Computed values

| Crystal | Space group | Theory | Remark | Mixing enthalpy with respect to P4/mmm TiIrPt₂ and P4/mmm TiIrRh₂ [meV per atom] |
|---|---|---|---|---|
| Ti2Ir2RhPt3 | Fmmm | BLYP | doubtful: it includes the strain energy of another functional's geometry | -14.10 |